Computed values

MoRu7 (P-6m2) was studied in r²SCAN (remark: metallic, and in good metals electrons carry most of the heat), where its electronic heat conductivity λ$_{e}$ at room temperature by the Wiedemann–Franz–Lorenz law equals 56 W/(m·K), its bulk modulus divided by modulus of rigidity equals 1.68, its longitudinal sound velocity equals 6.97 km s⁻¹, its shear sound velocity equals 4.02 km s⁻¹, its mean sound speed equals 4.46 km s⁻¹, its Θ$_{D}$ equals 554 K and its lower limit of lattice thermal conductivity equals 1.5 W/(m·K).
Y$_{4}$PTe$_{3}$ (Cmmm, orthorhombic) was studied in r²SCAN+rVV10, where its reflectance trough wavelength equals 600 nm and its reflectivity at the bottom of the spectral dip equals 23 %.
Sr2RhIrGa4 (Amm2) was studied in r²SCAN, where its real permittivity ε′ at 633 nm equals -7.9 and its dielectric loss factor ε″ at 633 nm wavelength equals 11.
Within r²SCAN, YAu$_{3}$Al$_{2}$ (Cmmm, orthorhombic) is found to have a C11 of 194 GPa, a C12 of 77.3 GPa, a C13 of 77.7 GPa, a C22 of 192 GPa, a C23 of 102 GPa and a C33 of 224 GPa.
Within r²SCAN, MgPdZn2 (Pmmn) is found to have a real permittivity ε′ at 633 nm of -16 and a dielectric loss factor ε″ at 633 nm wavelength of 11.
C$_{20}$H$_{14}$CdO$_{10}$ (P-1, triclinic) was studied in r²SCAN+rVV10, where its electron effective mass for density of states calculations equals 9.5 m₀, its CB effective density of states at room temperature equals 7.3e+20 cm^-3, its energy distance from the lowest conduction band to the next equals 0.28 eV, its m$_{h}$* equals 9.4 m₀, its valence band DOS mass equals 9.1 m₀ and its N$_{V}$ (300 K) equals 6.9e+20 cm^-3.
Within r²SCAN, FeNi$_{3}$Rh (P1, triclinic) is found to have an average Bader volume per Fe atom of 10.3 Å^3, an average Bader volume per Ni atom of 11.0 Å^3 and an average Bader volume per Rh atom of 14.8 Å^3.
CoRuGaSi (F-43m, cubic) was studied in r²SCAN, where its interband ε$_{2}$ at 0.5 eV equals 25, its interband ε$_{2}$ at 0.75 eV equals 25, its interband ε$_{2}$ at 1 eV equals 28, its interband ε$_{2}$ at 1.25 eV equals 26, its interband ε$_{2}$ at 1.5 eV equals 21 and its interband ε$_{2}$ at 2 eV equals 17.